Computed values

* a single W adatom on one layer of pseudomorphic Pd on Ru(0001): r2SCAN+rVV10 (remark: functionals disagree on its spin; the added element's arrangement is assumed) shortest adatom–Pd bond length at the saddle point of the hop with the lowest activation energy 2.38 Å, height above the topmost atom of the clean surface at the saddle point of the lowest-barrier hop 1.84 Å, q_Bader(TS), lowest-barrier hop 0.67 e, absolute Hirshfeld spin moment of the adatom at the saddle point of the easiest hop 2.34 μB
* isolated Cu adatom on Pd(100): DFT-PBEsol minimum adatom–Pd distance in the ground-state adsorption geometry 2.48 Å, adatom height at the lowest-energy site, relative to the outermost atom of the clean surface 1.48 Å, net Bader charge at the lowest-energy adsorption site 0.20 e, absolute value of the Hirshfeld-projected spin moment on the adatom, most stable site 0.00 μB
* a single Cu adatom on two layers of pseudomorphic Pd on W(110): r2SCAN+rVV10 (remark: the added element's arrangement is assumed) shortest adatom–Pd bond length at the saddle point of the hop with the lowest activation energy 2.38 Å, height above the topmost atom of the clean surface at the saddle point of the lowest-barrier hop 1.77 Å, q_Bader(TS), lowest-barrier hop 0.25 e, absolute Hirshfeld spin moment of the adatom at the saddle point of the easiest hop 0.00 μB